DFT results

| formula | space group | system | theory | remark | result |
|---|---|---|---|---|---|
| Ru | P63/mmc | cleavage through a sheet of interstitial H in the (0001) plane, 31.58 H per nm² or 2 per primitive cell of the plane, neutral cell, cut between atomic planes 2.13 Å apart, with H in the crystal before cleaving | r2SCAN | - | Bader charge of H -0.19 e; shortest H-Ru distance 1.957 Å; expansion normal to the sheet 0.38 Å |
| Ti2AlN | P63/mmc | H trapped at a vacancy of Al, H next to 3 Ti | r2SCAN | - | Bader charge of H -0.64 e; Bader volume of H 7.5 Å³ |
| C | Fd3̄m | brittle cleavage on a (111) plane containing an interstitial hydrogen layer, H coverage 18.24 atoms nm⁻² or 1 per primitive 1×1 cell of the plane, no net cell charge, cut through a 1.54 Å interlayer gap, H embedded in the bulk before separation | r2SCAN | the guests by themselves already part the crystal | Bader charge of H 0.02 e; shortest H-C distance 1.103 Å; magnetic moment of H 0.00 μB; expansion normal to the sheet 2.24 Å |
| Cu | Fm3̄m | brittle cleavage on a (111) plane containing an interstitial hydrogen layer, H coverage 18.09 atoms nm⁻² or 1 per primitive 1×1 cell of the plane, no net cell charge, cut through a 2.06 Å interlayer gap, H embedded in the bulk before separation | r2SCAN | - | Bader charge of H -0.31 e; shortest H-Cu distance 1.886 Å; expansion normal to the sheet 0.32 Å |
| an O vacancy holding one H in amorphous In-Zn oxide (In:Zn = 2:1) | - | charge 0, with H bonded to Zn at 1.73 Å, In at 1.83 Å, and 2.24 Å from the nearest O | r2SCAN | a learned potential made the glass | Bader charge of H -0.42 e |
| Pd2Si | P-62m | H migration by the interstitial mechanism, at the highest saddle for diffusion in three dimensions, H next to 2 Pd and 1 Si | r2SCAN | - | Bader charge of H -0.24 e; Bader volume of H 3.3 Å³ |
| hydrogen interstitial defect in amorphous In-Ga-Zn oxide of metal composition In:Ga:Zn = 1:1:4 | - | q = 0, d(H–Zn) = 1.83 Å, 2.09 Å, d_min(H···O) = 2.21 Å | r2SCAN | a learned potential made the glass | Bader charge of H -0.14 e |
| excess hydrogen atom in a-Ti₄₂Si₈N₅₀ | - | saddle point that sets the percolation threshold energy in one cell, nearby Ti at 1.84, 2.00 and 2.14 Å | r2SCAN | a learned potential made the glass | Bader charge of H -0.48 e; rough partial volume of H 0.3 Å³; change in the cell's magnetic moment on adding H 1.42 μB; largest displacement of a host atom (one of N) 0.43 Å |